Calculated properties

ωB97M-V//ωB97X-D3(BJ) run on gaseous RhClBr2, name: dibromochlororhodium (remark: a ground state's spin is unsure) finished: Rh(4d) character of the attached electron's orbital at the anion's equilibrium geometry = 72 %, Br(4p) character of the attached electron's orbital at the anion's equilibrium geometry = 20 %, Cl(3p) character of the attached electron's orbital at the anion's equilibrium geometry = 8 %, RMS radius of the excess-electron orbital in the relaxed anion = 1.6 Å
ωB97M-V//ωB97X-D3(BJ) run on gaseous Rh(OMe)3, name: trimethoxorhodium finished: Rh(4d) character of the attached electron's orbital at the anion's equilibrium geometry = 73 %, O(2p) character of the attached electron's orbital at the anion's equilibrium geometry = 17 %, Rh(5s) character of the attached electron's orbital at the anion's equilibrium geometry = 4 %, RMS radius of the excess-electron orbital in the relaxed anion = 1.4 Å
ωB97M-V//ωB97X-D3(BJ) run on gaseous RhH3, name: rhodium trihydride finished: Rh(4d) character of the attached electron's orbital at the anion's equilibrium geometry = 100 %, RMS radius of the excess-electron orbital in the relaxed anion = 1.0 Å
ωB97M-V//ωB97X-D3(BJ) run on gaseous RhF(CO)2, name: dicarbonylfluororhodium finished: Rh(4d) character of the attached electron's orbital at the anion's equilibrium geometry = 43 %, C(2p) character of the attached electron's orbital at the anion's equilibrium geometry = 20 %, C(2s) character of the attached electron's orbital at the anion's equilibrium geometry = 15 %, O(2p) character of the attached electron's orbital at the anion's equilibrium geometry = 8 %, F(2p) character of the attached electron's orbital at the anion's equilibrium geometry = 6 %, share of the attached electron's orbital in the relaxed anion not accounted for by the isolated atoms' occupied shells = 7 %
ωB97M-V//ωB97X-D3(BJ) run on gaseous RhCl(PF3)2, name: chlorobis(trifluorophosphine)rhodium finished: Rh(4d) character of the attached electron's orbital at the anion's equilibrium geometry = 46 %, P(3s) character of the attached electron's orbital at the anion's equilibrium geometry = 19 %, P(3p) character of the attached electron's orbital at the anion's equilibrium geometry = 12 %, Cl(3p) character of the attached electron's orbital at the anion's equilibrium geometry = 10 %, F(2p) character of the attached electron's orbital at the anion's equilibrium geometry = 7 %, share of the attached electron's orbital in the relaxed anion not accounted for by the isolated atoms' occupied shells = 5 %
ωB97M-V//ωB97X-D3(BJ) run on gaseous Rh(acac)(C4H6), name: (acetylacetonato)(butadiene)rhodium finished: Rh(4d) character of the attached electron's orbital at the anion's equilibrium geometry = 49 %, C(2p) character of the attached electron's orbital at the anion's equilibrium geometry = 41 %, RMS radius of the excess-electron orbital in the relaxed anion = 1.9 Å